At the DFT-r2SCAN level, trigonal Sr6N3HCl2 in #164 shows an electron band mass of 0.83 m0. According to DFT-r2SCAN, orthorhombic WMo2Al in #40 has a Fermi-level density of states g(EF) in the presence of SOC of 0.44 per eV per atom. According to r2SCAN+rVV10 shifted to the HSE06 gap, rhombohedral Rb4CePu3S8 in #166 has a n(0) of 2.13, a clamped-ion dielectric permittivity ε(∞) of 4.53, a n(589 nm) of 2.25, a long-wavelength birefringence of 0.210, a double refraction for 589 nm light of 0.307 and a direct absorption onset at α = 1 μm⁻¹ of 2.39 eV. At the DFT-r2SCAN level, tetragonal Y2Ag2In in #127 shows an ωp of 3.99 eV, a vF,rms of 4.23 ×10⁵ m/s, a ρ0 × λ of 14.3 ×10⁻¹⁶ Ω m², a lowest plasma frequency ωp of 3.31 eV, a largest principal value of ωp of 5.07 eV and an electrical resistivity times electron mean free path (ρ·λ) for transport along the best axis of 9.08 ×10⁻¹⁶ Ω m². At the DFT-r2SCAN level, CsCaInO3 in Cmcm shows a hole eff. mass (c direction) of 0.94 m0 and a mh* along a of 1.4 m0. At the DFT-r2SCAN level, orthorhombic CoPa2ZrS5 in #36 shows a volume of 18.7 Å3/atom. At the DFT-r2SCAN level, rhombohedral ordered Sr0.75Ca0.25Al2 in #160 shows an ε1 at 633 nm of -7.1 and an imaginary dielectric function ε2(633 nm) of 15. At the r2SCAN+rVV10 shifted to the HSE06 gap level, monoclinic GdRhCl6 in #5 shows a direct absorption onset at α = 1 μm⁻¹ of 3.59 eV, a theoretical absorption onset relative to the band gap of 0.29 eV, a direct absorption onset at α = 10 μm⁻¹ of 3.76 eV, an α_direct at λ = 589 nm of 0.00 per μm and a theoretical maximum power conversion efficiency of a 0.5 μm thick solar cell from direct absorption of 0.9 %. According to DFT-r2SCAN, tetragonal YPd6In in #123 has an absorptive part of the interband relative permittivity at 0.5 eV of 35, an absorptive part of the interband relative permittivity at 0.75 eV of 38, an absorptive part of the interband relative permittivity at 1 eV of 27, an absorptive part of the interband relative permittivity at 1.25 eV of 30, an absorptive part of the interband relative permittivity at 1.5 eV of 23 and an absorptive part of the interband relative permittivity at 2 eV of 25. At the DFT-r2SCAN level, hexagonal YNi2Ge in #194 shows a N_4d(EF) of Y in states/(eV·Y atom) of 0.59, a N_3d(EF) of Ni in states/(eV·Ni atom) of 0.46, a N_4s(EF) of Ge in states/(eV·Ge atom) of 0.018 and a N_4p(EF) of Ge in states/(eV·Ge atom) of 0.47. At the r2SCAN+U level, monoclinic NaMn6(P3O10)(P2O7)2 in #11 shows a slope of ln(magnetic moment) vs. ln(volume) of 0.05 and a bulk modulus of 91.5 GPa. According to r2SCAN+U, ZnFeP2O7 in P21/c has an electron band mass of 6.30 m0.